DFT results

| Compound | System | Theory | Remark | Result |
|---|---|---|---|---|
| SiFCH$_{3}$(ads) → CH$_{3}$(ads) + SiF(ads) on Mo$_{5}$Si$_{3}$(110) with Si termination | - | rev-vdW-DF2 | this method missed its lab check | transition-state energy relative to the adsorbed reactant 1.48 eV |
| the reaction CH3CH2I* → C2H5* + I* on Ru(0001) precovered with 4.9 C2H5 per nm² | 1.02 nm² cell | RPBE//rev-vdW-DF2 | the layer has a lower arrangement that the search missed; the program warned about an electronic state; the search may have missed a lower arrangement of the layer; the reactant is unbound in this method, so this means little | transition-state energy relative to the adsorbed reactant 0.69 eV |
| AlH(CH$_{3}$)Cl* → AlH(CH$_{3}$)* + Cl* step on the (101) face of Al/Cu-terminated θ-CuAl$_{2}$ | - | rev-vdW-DF2 | this method missed its lab check | transition-state energy relative to the adsorbed reactant 0.15 eV; apparent activation energy relative to the gas-phase reactant -1.31 eV |
| dissociation of adsorbed PCH$_{3}$ into adsorbed CH$_{3}$ and P on Cu(111) | - | RPBE//rev-vdW-DF2 | - | transition-state energy relative to the adsorbed reactant 1.42 eV |
| reaction Hf(CH3)2Cp2* → Hf(cyclo[CCHCHCHCH])(CH3)2(Cp)* + H* on Si-terminated HfSi(210) (axes b < c < a) | - | RPBE//rev-vdW-DF2 | - | transition-state energy relative to the adsorbed reactant 1.23 eV; apparent activation energy relative to the gas-phase reactant 1.27 eV |
| dissociation of adsorbed CF$_{3}$CO into adsorbed CCF$_{3}$ and O on Ir(100) | - | rev-vdW-DF2 | this method missed its lab check | transition-state energy relative to the adsorbed reactant 0.63 eV |
| the reaction CH3CNHCH* → CH3CNCH* + H* on Co/Si-terminated CoSi2(110) | - | r2SCAN+rVV10//rev-vdW-DF2 | the same calculation in rev-vdW-DF2 missed its lab check | transition-state energy relative to the adsorbed reactant 1.49 eV |
| *H$_{2}$O → *OH + *H on CH$_{2}$CHCH$_{2}$*-precovered Mo(321), 2.7 CH$_{2}$CHCH$_{2}$* nm⁻² | A = 1.11 nm² | RPBE//rev-vdW-DF2 | the layer rearranges into a higher form than its reference, and a lower one may exist | transition-state energy relative to the adsorbed reactant 0.31 eV |